free-standing HfO2 slab (parent phase: monoclinic P21/c, orientation: (001), cation layers: 2), equilibrium in-plane lattice, per-area values based on the as-cut area, adsorbate-free; r²SCAN on r²SCAN+rVV10 geometries (remark: not checked against measurements; the film left that phase as it relaxed, and what it became depends on the search); slab energy in excess of the bulk crystal divided by the total area of both surfaces 0.910 J/m^2; energy measured from that of the bulk P21/c monoclinic structure 748.8 meV per cation; absolute value of the vacuum-level discontinuity across the film 0.00 eV
an isolated pair of neutral Ge and Lu atoms, lowest electronic state found, relative to the separate atoms; scalar-relativistic CCSD(T) (remark: not checked against measurements); energy relative to the separated atoms at R = 1.6 Å 11.95 eV; energy relative to the separated atoms at R = 1.8 Å 4.302 eV; energy relative to the separated atoms at R = 2 Å 0.847 eV; energy relative to the separated atoms at R = 2.2 Å -1.153 eV; energy relative to the separated atoms at R = 2.4 Å -2.147 eV
MFM capacitor at 0 V (ferroelectric: tetragonal P4mm KNbO3 (001), both electrodes: Al (001)), 17 cation planes thick, ending in NbO2, fcc Al strained to fit the film, abrupt single-domain model; r²SCAN+rVV10 (remark: not checked against measurements); lower principal misfit strain in the electrode fitted to the film (+ tensile, − compressive) -0.4 %; electrode ε1 (higher principal value, matched to film, tensile +) -0.4 %
cubic TiSrO3 in Pm-3m, Cl substitutional on O (Cl(O)); r²SCAN; Q_Bader(Cl), q = +1 -0.73 e
clean W(110) surface, reaction [C4H3N]H* + HfCp(NMe2)3 → [C4H3N]Hf(C5H5)(NMe2)2* + HNMe2 (HfCp(NMe2)3 = (cyclopentadienyl)tris(dimethylamido)hafnium) at a full inhibitor layer of pyrrole (bound by pyrrole → C4H4N* + ½ H2; 4.7 per nm²), 1.48 nm² supercell, gas pressure 10 Pa; transition-state theory on rev-vdW-DF2//r²SCAN+rVV10 (remark: not checked against measurements; an unconfirmed saddle; with estimated vibrations); log10(r_net / s⁻¹) per site at 150 °C, competing reactions neglected -13.4; log10(r_net / s⁻¹) per site at 250 °C, competing reactions neglected -12.2; log10(r_net / s⁻¹) per site at 350 °C, competing reactions neglected -11.3
gaseous Mo(NMe2)3, name: tris(dimethylamido)molybdenum; ωB97M-V//ωB97X-D3(BJ) (remark: a ground state's spin is unsure); cation relaxation energy (E_relaxed − E_neutral geometry) -1.50 eV
the gas-phase ion-pair formation e⁻ + CrOF2 → CrOF⁺ + F⁻ + e⁻; PBE0-D3(BJ)//ωB97X-D3(BJ) (remark: not checked against measurements); 0 K thermochemical threshold energy 11.01 eV
a-InGaZnO4 at a low density of 5.53 g/cm³, O atom (bonded to 1 In and 2 Ga; 2.97 Å from the defect) at an O vacancy holding one H (charge -1; as H on metal; the missing O was bonded to 2 In and 1 Ga; nearest metals Ga at 2.0 Å, In at 2.6 Å, In at 2.9 Å, Ga at 2.9 Å and Zn at 3.3 Å); r²SCAN (remark: not checked against measurements; a learned potential made the glass; metals trap two of the electrons, and in HSE06 such forms are almost never as stable as charge +1; without the cell's charged background, about 0.2 eV higher per unit of positive charge; with the core hole its sign may differ); O 1s BE shift (initial state only) vs. mean O BE of the defect-free film 0.16 eV; O 1s binding energy shift in the initial-state approximation, relative to the same atom without the defect 0.41 eV
the gas-phase dissociative ionization e⁻ + TeOCl2 → TeOCl⁺ + Cl + 2 e⁻; B2GP-PLYP-D3(BJ)//ωB97X-D3(BJ) (remark: not checked against measurements); 0 K thermochemical threshold energy 11.59 eV
wurtzite GaN in P6_3mc, As substitutional on N (As(N)), charge +1, spin 1/2, about C1 symmetry, nucleus: Ga with 4 N at 1.96 to 1.97 Å, 3.27 Å from the atom with the most spin; HSE (remark: the isotropic part lacks core polarization); smallest-magnitude principal value of the ⁶⁹Ga hyperfine tensor -16.0 MHz; ⁶⁹Ga A-tensor eigenvalue of intermediate magnitude -19.1 MHz; principal value of A(⁶⁹Ga) with the greatest magnitude -19.7 MHz
H-saturated Si(100)-(2×1) dimer surface, one H per dimer atom, reaction Si-H* + Hf(NEtMe)4 → Si-NEtMe* + HfH(NEtMe)3 (ligand's swap with surface hydrogen), A = 1.18 nm² per surface cell; transition-state theory on r²SCAN+rVV10 (remark: not checked against measurements; crowded by its periodic images; the products lie above the transition state); log₁₀ of the first-order rate constant for reaction from the adsorbed state, in s⁻¹, at 100 °C -0.1; log₁₀ of the first-order rate constant for reaction from the adsorbed state, in s⁻¹, at 200 °C 2.6; log₁₀ of the first-order rate constant for reaction from the adsorbed state, in s⁻¹, at 300 °C 4.4; log₁₀ of the first-order rate constant for reaction from the adsorbed state, in s⁻¹, at 400 °C 5.6
beta-Ga2O3 in C2/m, O interstitial paired with an Al substitutional on Ga (O(i)–Al(Ga)), charge -1, spin 1/2, on the Ga site with 6 O at a mean 2.00 Å, about C1 symmetry, nucleus: Ga with 5 O at 1.86 to 1.99 Å, 1.99 Å from the atom with the most spin; DD-PBE0 on HSE06 geometries (remark: this charge is never the stable one; the isotropic part lacks core polarization); gallium-69 contact hyperfine constant -82.1 MHz; ⁶⁹Ga anisotropic hyperfine parameter b (A∥ = a + 2b) -1.41 MHz
Ge on Ga's site near the interface of amorphous Al2O3 on amorphous InGa3Zn2O8, 2.1 Å into the amorphous InGa3Zn2O8 from interface 1; r²SCAN (remark: one site in one model; shallow levels aren't counted); charge state stable throughout the band gap of amorphous InGa3Zn2O8 1 e
tolbachite (CuCl2) in C2/m; RPBE//rev-vdW-DF2 (remark: not checked against measurements; open d shells are described poorly without a U); Gibbs formation energy at 200 °C under 1 bar Cl2, from solid Cu, harmonic phonons -0.213 eV atom⁻¹; Gibbs formation energy at 300 °C under 1 bar Cl2, from solid Cu, harmonic phonons -0.164 eV atom⁻¹; Gibbs formation energy at 400 °C under 1 bar Cl2, from solid Cu, harmonic phonons -0.117 eV atom⁻¹
CHCHCHCHCH_ads → CHCHCCHCH_ads + H_ads on silicon-terminated NiSi2(111); optB88-vdW//rev-vdW-DF2 (remark: not checked against measurements); ΔE_rxn (species adsorbed separately) -0.13 eV
CH3C(C)C(C)CH/Ru(10-11); r²SCAN+rVV10//rev-vdW-DF2 (remark: the same calculation in rev-vdW-DF2 missed its lab check); reaction energy of formation from gaseous CH4 and gaseous H2 5.62 eV
one Pd atom filling a single Ni vacancy 4.0 Å beneath the Ni/Si-terminated (111) facet of NiSi, shortest axis b, longest axis c; RPBE on rescaled rev-vdW-DF2 geometries (remark: the same calculation in rev-vdW-DF2 missed its lab check on pure metals); reaction energy for substituting Pd for Ni, consuming solid Pd and forming ferromagnetic solid Ni 0.21 eV
gas-phase dissociative ionization e⁻ + Ru(allyl)2(cod) → Ru(allyl)2⁺ + cod + 2 e⁻, cod: 1,5-cyclooctadiene; B2GP-PLYP-D3(BJ)//ωB97X-D3(BJ) (remark: not checked against measurements); 0 K thermochemical threshold energy 9.45 eV
the reaction Mo(CH3)Cl2* → MoCl2* + CH3* on Mo(110); optB88-vdW//rev-vdW-DF2 (remark: the same calculation in rev-vdW-DF2 missed its lab check); barrier height from the adsorbed reactant to the transition state 0.03 eV
Ruddlesden-Popper-type Sr2TiO4 with calcium substituting for 4 of the strontium atoms in 4 formula units, space group P-421m, lowest-energy configuration sampled, fully relaxed at zero pressure; r²SCAN+rVV10 (remark: not checked against measurements); average bond length dav of Ca 2.461 Å; shortest bond distance involving calcium 2.236 Å; CN_eff(Ca) 6.9; maximum Ca displacement from the ideal position 0.16 Å; average bond length dav of Sr 2.648 Å; shortest bond distance involving strontium 2.468 Å
wurtzite Al0.75Sc0.25N alloyed with La at 16.7% of the cation sites, (0001) epitaxial film, +2% biaxial strain, alloy modeled by one Al28Sc12La8N48 SQS, polarization reversal of 48 formula units along the lowest path found without constraints; HSE06 on r²SCAN+rVV10 geometries (remark: not checked against measurements); polarization reversal barrier 17.5 meV per formula unit
gaseous SO2, name: sulfur dioxide; B2GP-PLYP-D3(BJ)//ωB97X-D3(BJ) (remark: not checked against measurements); ionization energy (adiabatic) 12.23 eV; vertical EA 0.75 eV; vertical detachment energy of the anion 1.37 eV
the gas-phase ligand exchange RhCp(CO)2 + Al(CH3)3 → Rh(CH3)(CO)2 + Al(CH3)2Cp; ωB97M-V//ωB97X-D3(BJ) (remark: not checked against measurements); H(products) − H(reactants) at 298 K 149.8 kJ mol⁻¹; Gibbs free energy of reaction at 100 °C and 1 bar 141.6 kJ mol⁻¹; Gibbs free energy of reaction at 200 °C and 1 bar 139.4 kJ mol⁻¹; Gibbs free energy of reaction at 300 °C and 1 bar 137.3 kJ mol⁻¹; Gibbs free energy of reaction at 400 °C and 1 bar 135.1 kJ mol⁻¹
TiB2 in P6/mmm, H at a vacancy trap on the B sublattice, H coordinated by 1 B; r²SCAN; lowest of the three local vibrational mode energies of H (host atoms fixed) 76 meV; intermediate ħω of the three localized H modes in a rigid host lattice 119 meV; highest vibrational mode energy ħω of H (host atoms fixed) 197 meV
gaseous OsI3, name: osmium triiodide; PBE0-D3(BJ)//ωB97X-D3(BJ); electronic energy of the S = 5/2 state relative to the S = 3/2 state 0.27 eV; change in electronic energy from quartet to doublet 0.51 eV
eta2-AlCu in C2/m, (001)-oriented single crystal, current in the (001) plane at 90° to [010], completely diffuse boundary scattering at the surfaces; r²SCAN + a Boltzmann size-effect model (remark: not checked against measurements; its bulk resistivity comes from a calculation that missed its lab check); resistivity of a 5 nm wide square wire at 295 K 39.3 uOhm cm; resistivity of a 10 nm wide square wire at 295 K 22.3 uOhm cm; resistivity of a 20 nm wide square wire at 295 K 13.7 uOhm cm
amorphous SiO2 surface bearing 4.1 OH groups per nm², reaction O-H* + MoO2Cl2 → O-MoO2Cl* + HCl at a full inhibitor layer of (3-aminopropyl)triethoxysilane (bound by APTES + H* → SiC7H18NO2* + C2H6O; 1.4 per nm²), A = 1.45 nm² per cell; optB88-vdW//r²SCAN+rVV10 (remark: not checked against measurements; one patch of a glass that a learned potential made; the slab has a lower form); energy of the adsorbed products relative to the separated reactants 0.02 eV
gas-phase reaction La(iBu)3 → La(iBu)2 + iBu; PBE0-D3(BJ); reactant La-C distance to the leaving group 2.474 Å; overall Wiberg-Mayer bond order between the leaving ligand and the rest of the complex 0.79; relaxed force constant of the bond that breaks 119 N/m; Bader charge of the leaving ligand in the reactant -0.60 e; De (frozen fragment geometries) 314 kJ mol⁻¹
Al at the coincidence interface of Ir(111) with β-Si3N4(0001), one solute atom per 1.60 nm², matched at 25:3 surface cells, rotated by 30°, Si3N4 strained by 3.2% and 3.2%; GGA-PBEsol (remark: the same calculation in r2SCAN missed its lab check; an idealized interface, with no sites tried inside the Si3N4; includes a transfer of charge that parted faces wouldn't have); free-surface minus interface segregation energy per solute atom (Rice-Wang, negative = embrittling), with the solute on the Si3N4 fracture surface 2.22 eV
amorphous Si3N4 with surface densities of 4.3 NH2 and 4.3 NH per nm², reaction N-H* + MoO2(acac)2 → N-MoO2(acac)* + Hacac (MoO2(acac)2 = bis(acetylacetonato)dioxomolybdenum), 2.33 nm² supercell, gas pressure 10 Pa; transition-state theory on r²SCAN+rVV10 (remark: this method missed its lab check on sticking probabilities; a lower path may exist; its edge-sharing tetrahedra may be unusually reactive; one patch of a glass that a learned potential made; the slab has a lower form); log10(r_net / s⁻¹) per site at 150 °C, competing reactions neglected 3.0; log10(r_net / s⁻¹) per site at 250 °C, competing reactions neglected 1.9; log10(r_net / s⁻¹) per site at 350 °C, competing reactions neglected 1.1; log10(r_net / s⁻¹) per site at 450 °C, competing reactions neglected 0.6
gas-phase dissociation SiH(NsBu2) → SiH + NsBu2; B2GP-PLYP-D3(BJ)//ωB97X-D3(BJ) (remark: not checked against measurements); BDE(0 K) 3.99 eV
amorphous In-Zn-O with In:Zn = 1:3, Zn atom (bonded to 4 O; 3.58 Å from the defect) (the higher in shift of 2 such) at interstitial H (charge -1; as H on metal; nearest metals Zn at 1.7 Å, Zn at 1.7 Å, Zn at 2.6 Å, Zn at 2.6 Å and Zn at 2.7 Å); r²SCAN (remark: not checked against measurements; a learned potential made the glass; usually not the lowest form at this charge; without the cell's charged background, about 0.2 eV higher per unit of positive charge; with the core hole its sign may differ); Zn 1s BE shift (initial state only) vs. mean Zn BE of the defect-free film -0.13 eV; Zn 1s binding energy shift in the initial-state approximation, relative to the same atom without the defect -0.02 eV